Simulation summary

Li2CdSnTe4 [I-42m] was studied in HSE06+D3, where its computed bandgap energy equals 1.67 eV.
monoclinic Sn$_3$GeO$_5$ [P2$_1$] was studied in DFT-r2SCAN, where its formation energy per atom equals -1.47 eV per atom.
Within vdW-DF3-opt2, the (331) surface of alpha-strontium is found to have a γ$_{surf}$ of 0.48 J/m^2.
Within the study of a defect (r2SCAN, against HSE06's band edges), $\mathrm{H_{i}}$ in beta-silicon nitride is found to have a ΔH$_f$ of the defect at E$_F$ = E$_{VBM}$ + E$_g$/2 in its most favorable growth limit of 2.21 eV.
Within r2SCAN+rVV10, the (112) surface of tetragonal ordered MgSe$_{0.2}$S$_{0.8}$ [I4/mmm] is found to have a γ$_{surf}$ of 0.67 J/m^2.
monoclinic SrCoGe$_2$O$_6$ [C2/c] was studied in r2SCAN+U, where its density equals 5.11 g/cm^3 and its decomposition energy (negative if stable) equals -5 meV atom⁻¹.
tetragonal Cu$_2$InBS$_4$ [I$\bar{4}$] was studied in DFT-HSE06, where its computed minimum direct band gap equals 2.50 eV, its computed E$_{gap}$ with SO coupling equals 2.45 eV, its density equals 4.47 g/cm^3 and its decomposition energy (negative if stable) equals 23 meV atom⁻¹.
orthorhombic Y$_3$BiTe$_2$ [Immm] was studied in r2SCAN+rVV10, where its elongation of the equilibrium crystal shape equals 1.02, its Wulff shape flatness equals 1.007, its surface energy weighted by Wulff facet area fractions equals 0.58 J/m^2, its formation energy ΔE$_f$ for a 5 nm crystallite equals -1.268 eV per atom and its Wulff crystal sphericity equals 0.81.
The (110) surface of KSH [P21/m] was studied in r2SCAN+rVV10, where its γ$_{surf}$ equals 0.20 J/m^2.
monoclinic Ca$_5$Ge$_2$N$_6$ [C2/c] was studied in DFT-HSE06, where its average volume per atom equals 15.1 Å^3/atom.
trigonal Ba$_3$SrTa$_2$O$_9$ [P$\bar{3}$m1] was studied in DFT-HSE06, where its computed bandgap energy equals 4.97 eV.
Within DFT-r2SCAN, triclinic Sr$_5$La$_5$CuNi$_4$O$_{20}$ [P1] is found to have a density of 6.41 g/cm^3, a decomposition energy (negative if stable) of -1 meV atom⁻¹, an E$_{coh}$ of 5.71 eV per atom and a total density of states (TDOS) at E$_F$ of 0.03 per eV per atom.
The (100) surface of Sr2MnSn2O8 [C2/m] was studied in r2SCAN+U, where its ionization potential equals 3.43 eV.
$\mathrm{B_{Si}}$ in cubic strontium metasilicate [Pm$\bar{3}$m] was studied in derived from HSE06, and from the study of a defect (r2SCAN, against HSE06's band edges, with one trapped carrier's self-interaction removed), where its energy distance of the dopant acceptor level from the valence or conduction band edge, whichever is closer equals 1.12 eV.
Within DFT-r2SCAN, Zr5In2C3 [R-3m] is found to have a density of 6.90 g/cm^3, a decomposition energy (negative if stable) of 0 meV atom⁻¹, an E$_{coh}$ of 6.48 eV per atom and a total density of states (TDOS) at E$_F$ of 0.24 per eV per atom.
Within DFT-r2SCAN, $\mathrm{Vac_{O}}^{0}$ in triclinic Y$_3$InO$_6$ [P1] (O-rich regime) is found to have a defect formation enthalpy ΔH$_f$ of 4.99 eV.